Computed values

| crystal | case | functional | remark | ¹¹⁵In Fermi contact hyperfine coupling [MHz] | ¹¹⁵In HFCC (smallest-magnitude principal component) [MHz] | A_mid(¹¹⁵In) (hyperfine principal value of intermediate magnitude) [MHz] | principal ¹¹⁵In hyperfine coupling constant of greatest magnitude [MHz] |
|---|---|---|---|---|---|---|---|
| amorphous InGaZnO4 quenched at 270 K/ps | In atom (neighbours O at 2.02, 2.09, 2.11, 2.17 and 2.22 Å; nearest metal Zn at 3.04 Å; 4.54 Å from the defect) at interstitial H (charge 0; as H on metal; nearest metals Zn at 1.7 Å, Zn at 1.9 Å, In at 2.7 Å, Ga at 2.9 Å and Ga at 3.1 Å) | LAK on r2SCAN geometries | a learned potential made the glass; the structure isn't a minimum in HSE06; the isotropic part lacks core polarization; this form is never the stable one in HSE06 | -34.7 | -32.8 | -35.1 | -36.2 |